Computed values

Task: estimate the PBEsol result for AlB2P2As (Imm2) (+0.5% biaxial strain in the (100) plane) (remark: doubtful: the gap is so narrow that the bands may be crossed or inverted).
Answer: theoretical minimum direct band gap 0.152 eV